As measured, unstrained HfO2 (phase not stated) has an electronic permittivity of 4 (refractive index squared) and a refractive index of 1.95 (infrared).
Task: estimate the GGA-PBEsol result for HfO₂ (P2₁/c) (on the lattice of TiO2).
Answer: min. optical phonon freq. at Γ (imag. as negative) 148.8 cm-1, ε∞ (isotropic average) 5.095 and isotropically averaged refractive index n(λ → ∞) 2.257